Q: What does HSE06 on r2SCAN+rVV10 geometries give for wurtzite Al₀.₆₇Sc₀.₃₃N alloyed with Gd at 16.7% of the cation sites (fully relaxed Al₂₄Sc₁₆Gd₈N₄₈ supercell, one special quasi-random structure) (remark: this method missed its lab check; 4f levels left out)?
A: The computed energy band gap (counting any defect levels) is 3.84 eV.

Q: What does HSE06 on r2SCAN+rVV10 geometries give for perovskite SrTiO₃ with 3 Ti replaced by Sn in a supercell of 8 formula units (single SQS, relaxed to zero stress) (remark: not checked against measurements)?
A: The energy with respect to 0.625 SrTiO₃ + 0.375 SrSnO₃ in their perovskite phases is 38.4 meV per formula unit.